First-principles data

O vacancy near the o-Hf$_{0.5}$Zr$_{0.5}$O$_2$(100)/a-Al$_2$O$_3$ interface, 5.1 Å into the amorphous Al2O3 from interface 2, at a site bonded to 3 Al; hybrid DFT (HSE06) (remark: one site in one model; a metastable level; this method missed its lab check); transition level above valence band of orthorhombic Hf0.5Zr0.5O2 (+1/0): 3.20 eV; transition level below conduction band of orthorhombic Hf0.5Zr0.5O2 (+1/0): 2.37 eV; transition level above valence band of amorphous Al2O3 (+1/0): 2.91 eV; transition level below conduction band of amorphous Al2O3 (+1/0): 2.53 eV